Calculated properties

| compound | symmetry | case | theory | remark | result |
|---|---|---|---|---|---|
| monoclinic Ag1 Au6 In2 Sb1 | Cm | lead substituting for indium (Pb_In) (10-fold site), 1 out of 6 | mBEEF | - | DOS within ~0.4 eV of EF 0.297 states/eV per atom |
| monoclinic Hf3 Pt2 Se10 | C2/m | free-standing 2D crystal, 2L | r²SCAN+D3(BJ)+SOC | - | ionization energy 5.46 eV |
| tetragonal In1 N1 Sc2 Y1 | P4/mmm | - | PBEsol | - | DOS within ~0.4 eV of EF 0.464 states/eV per atom |
| In3 Ru1 | - | film, in (100) orientation,, thickness ≈ 10 Å, Tl substituted for the outermost In | PBEsol | - | net magnetic moment μ 0.07 Bohr magnetons per atom |
| tetragonal Al2 Mg1 Se4 | I-4 | neutral magnesium vacancy (V_Mg), periodic cell with 35 atoms | r²SCAN+rVV10 | - | net magnetic moment of the simulation cell (spin only) 2 Bohr magnetons; largest on-site spin moment 0.252 Bohr magnetons |
| tetragonal Al4 Cu1 | I4/mmm | neutral aluminum antisite on the copper site (Al_Cu), periodic cell with 25 atoms | r2SCAN | doubtful: the k-mesh, or the interpolation on it, may be too coarse | DOS within ~0.4 eV of EF 0.315 states/eV per atom |
| hexagonal Ge1 Ni2 | P63/mmc | chromium substituting for germanium (Cr_Ge), 1 out of 12 | r²SCAN+rVV10 | - | DOS within ~0.4 eV of EF 0.607 states/eV per atom; spin polarization around the Fermi energy 6.00 %; net magnetic moment of the simulation cell (spin only) 4.191 Bohr magnetons; largest on-site spin moment 3.004 Bohr magnetons |
| MnFe2Co8Ni | Cmm2 | - | PBEsol | doubtful | lattice parameter along the a axis 3.479 angstrom; b-axis length 10.46 angstrom; c 6.908 angstrom; density 9.206 g/cm³; ⟨dNN⟩ 2.439 angstrom; minimum nearest-neighbour distance 2.429 angstrom |
| cubic Nb1 V2 | Fd-3m | tungsten substituting for niobium (W_Nb), 1 out of 8 | MACE-MPA-0 (machine-learned potential) | - | energy of substitution 0.09 eV |
| IrAsTe | P213 | (001) surface, 12.3 Å film | r2SCAN | - | ionization energy 5.03 eV |
| orthorhombic S8 Ti3 V1 | Immm | - | r2SCAN | doubtful: the cell and its end members may not have kept one structure | energy of mixing ΔE_mix (reference states: TiS2 and VS2, both in space group P42/mnm) 3.084 meV/atom |
| monoclinic Ag4 Al1 Ga3 S8 | C2 | - | rMS-RPBEl | doubtful: it includes the strain energy of another functional's geometry | formation energy from the elements -0.48 eV per atom |
| trigonal Al6 Ga2 Ru1 | P31m | neutral aluminum antisite on the gallium site (Al_Ga), periodic cell with 27 atoms | TPSS | - | DOS within ~0.4 eV of EF 0.292 states/eV per atom |
| TaPt2Si3 | - | (010) film, about 9 Å thick (on the ordered crystal's own axes), with Hf for the outermost Ta | PBEsol | - | ⟨dNN⟩ 2.439 angstrom; separation of the outermost nuclei along the surface normal 7.967 angstrom; shortest interatomic distance between a substituted site and the remainder of the film 2.625 angstrom |
| La2BiTe | I41/amd | (110) surface, 9.2 Å film | PET-MAD-S 1.6 (machine-learned potential) | - | surface energy γ 0.89 J/m² |
| tetragonal Ir2 Mg1 Ta1 | P4/mmm | neutral tantalum vacancy (V_Ta), 32-atom supercell, referenced to the pure elements | LDA | doubtful: it includes the strain energy of another functional's geometry | formation energy E_f 2.92 eV |